{"compound": "aqueous conversion of [MoO3Cl2(H2O)]²⁻ (distorted octahedral, singlet) to [MoO2Cl2(OH)2]²⁻ (octahedral, singlet)", "system": "mass-balanced with liquid-phase water", "method": "ωB97M-V/SMD//B3LYP-D4 with no outer waters", "remark": "not checked against measurements", "standard Gibbs energy change at 25 °C [kJ/mol]": -2.7}